Computed values

| formula | case | theory | remark | result |
|---|---|---|---|---|
| HF₂⁻ attack on Si(SiH₃)₃–Br (molecular model of silicon after a halogen etch) in water with rupture of the Si–Br bond | associative pathway, 6 additional explicit waters, etchant concentration 1 mol/L | ωB97M-V/SMD//B3LYP-D4 | this method missed its lab check | electronic energy ΔE of the prereaction complex referenced to the free reactants -38.2 kJ mol⁻¹; electronic energy of the Si–F bond-forming first transition state with respect to the separated reactants -37.9 kJ mol⁻¹; ΔEel(separated reactants → intermediate adduct) -69.8 kJ mol⁻¹; product complex (PC) electronic energy relative to infinitely separated reactants -61.0 kJ mol⁻¹ |
| reaction in which OH⁻ cleaves the Hf–N bond of HfF₃-NHHf(OH)₃, a model fragment of an oxidised hafnium nitride surface, in an aqueous medium | hydrolysis in 1 M etchant with 3 extra explicit solvent waters | ωB97M-V/SMD//B3LYP-D4 | this method missed its lab check; includes the metal's uptake of water; the metal may hold too few waters; forms with a further bridge, which can be much lower, were left out | electronic energy ΔE of the prereaction complex referenced to the free reactants -345.6 kJ mol⁻¹; electronic activation energy ΔE‡ for breaking the Hf–N bond, referenced to infinitely separated reactants -268.3 kJ mol⁻¹; product complex (PC) electronic energy relative to infinitely separated reactants -363.0 kJ mol⁻¹ |
| the aqueous cleavage of the Si-C bond of Si(OH)F2-CH2SiH3 (a cluster model of SiC or SiCO) by F⁻ with NH4⁺ | 3 further explicit waters, etchant at 1 mol/L, its parts already together, associative path | ωB97M-V/SMD//B3LYP-D4 | this method missed its lab check | electronic energy ΔE of the prereaction complex referenced to the free reactants -43.8 kJ mol⁻¹; electronic energy of the Si–F bond-forming first transition state with respect to the separated reactants -41.1 kJ mol⁻¹; ΔEel(separated reactants → intermediate adduct) -67.3 kJ mol⁻¹; electronic energy of the second transition state relative to the separated reactants (Si-O forms, Si-C breaks and H transfer) 71.8 kJ/mol; product complex (PC) electronic energy relative to infinitely separated reactants -156.3 kJ mol⁻¹ |
| Ge–O bond cleavage in Ge(OGeH₃)₂(OH)-OGeH₃ (a cluster model of GeO₂) by HCl in aqueous solution | 3 additional explicit water molecules, 1 M preassociated etchant, associative pathway | ωB97M-V/SMD//B3LYP-D4 | this method missed its lab check | electronic energy ΔE of the prereaction complex referenced to the free reactants -56.7 kJ mol⁻¹; ΔE_elec of TS1 (Ge–Cl formation, H transfer) vs. separated reactants -35.3 kJ mol⁻¹; ΔE_elec of the first intermediate (adduct) vs. separated reactants -54.7 kJ mol⁻¹; electronic energy of the adduct intermediate IM2 with respect to the separated reactants -54.9 kJ mol⁻¹; electronic energy of TS2 (Ge-O bond cleavage) relative to the separated reactants -40.2 kJ mol⁻¹; product complex (PC) electronic energy relative to infinitely separated reactants -47.0 kJ mol⁻¹ |
| Si(CH₃)₃–OSiH₃ + H₃PO₄·H₃O⁺ (aqueous Si–O cleavage, low-k OSG cluster model) | direct mechanism with no adduct intermediate, 3 additional explicit waters, preformed etchant complex at 1 mol/L | ωB97M-V/SMD//B3LYP-D4 | this method missed its lab check | electronic energy ΔE of the prereaction complex referenced to the free reactants -35.1 kJ mol⁻¹; electronic energy of the transition state relative to the separated reactants (Si-O forms, Si-O breaks and 2 H transfers) 23.5 kJ/mol |
| Si-O bond-breaking step in the wet etch of Si(OSiH₃)(CH₃)₂-OSiH₃ (low-k organosilicate glass cluster model) by aqueous F⁻ with NH₄⁺ | 3 additional explicit water molecules, 1 M preassociated etchant, associative pathway | ωB97M-V/SMD//B3LYP-D4 | this method missed its lab check | electronic energy ΔE of the prereaction complex referenced to the free reactants -31.1 kJ mol⁻¹; electronic energy of the Si–F bond-forming first transition state with respect to the separated reactants -7.7 kJ mol⁻¹; ΔEel(separated reactants → intermediate adduct) -17.5 kJ mol⁻¹; electronic energy of TS2 (Si-O bond cleavage) relative to the separated reactants 10.0 kJ mol⁻¹; product complex (PC) electronic energy relative to infinitely separated reactants -8.5 kJ mol⁻¹ |
| the aqueous cleavage of the Si-O bond of Si(OSiH3)(OH)2-OSiH3 (a cluster model of SiO2) by HF2⁻ | 4 further explicit waters, etchant at 1 mol/L, associative path | ωB97M-V/SMD//B3LYP-D4 | this method missed its lab check | electronic energy ΔE of the prereaction complex referenced to the free reactants -47.5 kJ mol⁻¹; ΔE_elec of TS1 (Si–F formation, H transfer) vs. separated reactants -37.8 kJ mol⁻¹; ΔE_elec of the first intermediate (adduct) vs. separated reactants -46.2 kJ mol⁻¹; electronic energy change from the isolated reactants to transition state 2 (hydrogen transfer) -42.1 kJ mol⁻¹; electronic energy of the adduct intermediate IM2 with respect to the separated reactants -40.4 kJ mol⁻¹; electronic energy of TS3 (Si-O bond cleavage) relative to the separated reactants -38.3 kJ mol⁻¹ |
| the aqueous cleavage of the Si-O bond of SiF3-OHf(OH)3 (a cluster model of a silicate of Hf) by HF | 3 further explicit waters, etchant at 1 mol/L, associative path | ωB97M-V/SMD//B3LYP-D4 | this method missed its lab check; includes the metal's uptake of water; the metal may hold too few waters; forms with a further bridge, which can be much lower, were left out | electronic energy ΔE of the prereaction complex referenced to the free reactants -128.3 kJ mol⁻¹; electronic energy of the Si–F bond-forming first transition state with respect to the separated reactants -115.2 kJ mol⁻¹; ΔE_elec of the first intermediate (adduct) vs. separated reactants -145.3 kJ mol⁻¹; electronic energy change from the isolated reactants to transition state 2 (2 transfers of hydrogen) -94.6 kJ mol⁻¹; electronic energy of the adduct intermediate IM2 with respect to the separated reactants -125.5 kJ mol⁻¹; relative electronic energy of TS3 (Si–O bond forming, separated reactants = 0) -109.4 kJ mol⁻¹ |
| the aqueous cleavage of the Si-N bond of SiF3-NHSiH3 (a cluster model of silicon nitride) by F⁻ | 6 further explicit waters, etchant at 1 mol/L, associative path | ωB97M-V/SMD//B3LYP-D4 | this method missed its lab check | electronic energy ΔE of the prereaction complex referenced to the free reactants -40.3 kJ mol⁻¹; electronic energy of the Si–F bond-forming first transition state with respect to the separated reactants -30.7 kJ mol⁻¹; ΔE_elec of the first intermediate (adduct) vs. separated reactants -100.8 kJ mol⁻¹; electronic energy of TS2 (Si–O bond formation) relative to separated reactants -71.1 kJ mol⁻¹; electronic energy of the adduct intermediate IM2 with respect to the separated reactants -80.5 kJ mol⁻¹; ΔEel of the H-transfer transition state TS3 vs. separated reactants -61.9 kJ mol⁻¹ |
| the aqueous cleavage of the Ge-Si bond of GeH2(SiH3)-SiH3 (a cluster model of SiGe) by HF | 2 further explicit waters, etchant at 1 mol/L, direct path with no adduct | ωB97M-V/SMD//B3LYP-D4 | this method missed its lab check | electronic energy ΔE of the prereaction complex referenced to the free reactants -17.0 kJ mol⁻¹; relative electronic energy of the saddle point, Ge-F formation, Ge-Si rupture and 3 H transfers, referenced to the infinitely separated reactants 143.8 kJ mol⁻¹; product complex (PC) electronic energy relative to infinitely separated reactants -24.1 kJ mol⁻¹ |
| the aqueous cleavage of the In-N bond of InF2(H2O)-NHIn(OH)2(H2O) (a cluster model of InN) by water | 3 further explicit waters, in pure water, hydrolysis | ωB97M-V/SMD//B3LYP-D4 | this method missed its lab check; includes the metal's uptake of water; the metal may hold too few waters; forms with a further bridge, which can be much lower, were left out | electronic energy ΔE of the prereaction complex referenced to the free reactants -117.8 kJ mol⁻¹; electronic energy of the transition state relative to the separated reactants (In-N breaks and H transfer) -50.2 kJ/mol; product complex (PC) electronic energy relative to infinitely separated reactants -118.1 kJ mol⁻¹ |
| the aqueous cleavage of the Si-O bond of SiH2(GeH3)-OH (a cluster model of SiGe) by HF with H3O⁺ | 3 further explicit waters, etchant at 1 mol/L, its parts already together, associative path | ωB97M-V/SMD//B3LYP-D4 | this method missed its lab check | electronic energy ΔE of the prereaction complex referenced to the free reactants -38.4 kJ mol⁻¹; electronic energy of the first transition structure (Si–F formation accompanied by 3 H transfers) measured from the reactants at infinite separation -10.3 kJ mol⁻¹; ΔEel(separated reactants → intermediate adduct) -61.4 kJ mol⁻¹; product complex (PC) electronic energy relative to infinitely separated reactants -60.7 kJ mol⁻¹ |